DFT results

When an N atom (bonded to 3 H, and to Hf of the surface; donating an H bond to O) of intact adsorbed NH3 on amine-functionalized monoclinic HfO<sub>2</sub>(001) bearing 3.8 bridging NH<sub>2</sub> and 3.8 bridging OH groups per square nanometer (adsorbate coverage of 0.95 per nm²) is calculated with r²SCAN+rVV10 (remark: the surface is metastable, as it has a lower form), the minimum bond distance r<sub>min</sub>(N–H) is 1.01 angstrom, the maximum N–H bond length is 1.02 angstrom, the nitrogen–hafnium bond distance to the surface is 2.42 angstrom, the H···O hydrogen-bond length (as donor) is 2.20 angstrom and the height along the surface normal, measured from the adsorbate-free slab's topmost heavy atom is 0.9 angstrom. We ran r²SCAN+rVV10 on an N atom (bonded to 2 H and C, and to Ga of the surface; donating an H bond to O) of intact adsorbed aniline on bare β-Ga2O3(010) (coverage 0.73 per nm²) (remark: the surface is metastable, as it has a lower form) and found that its minimum bond distance r<sub>min</sub>(N–H) is 1.02 angstrom, its maximum N–H bond length is 1.07 angstrom, its bond distance R(N–C) is 1.45 angstrom, its nitrogen–gallium bond distance to the surface is 2.02 angstrom, its H···O hydrogen-bond length (as donor) is 1.64 angstrom and its height along the surface normal, measured from the adsorbate-free slab's topmost heavy atom is 1.5 angstrom. When a surface N atom (bonded to 2 H and Si, and to Ga of the adsorbate; donating an H bond to N; 0.1 Å below the adsorbate-free surface's top heavy atom) beside intact adsorbed GaMe3 on Si(100)-(2×1), with one NH2 and one H on each dimer, and every NH2 on the same side of the row (coverage 0.85 per nm²) is calculated with r²SCAN+rVV10, the minimum bond distance r<sub>min</sub>(N–H) is 1.02 angstrom, the maximum N–H bond length is 1.03 angstrom, the bond distance R(N–Si) is 1.81 angstrom, the nitrogen–gallium bond distance to the adsorbate is 2.15 angstrom and the H···N hydrogen-bond length (as donor) is 2.28 angstrom.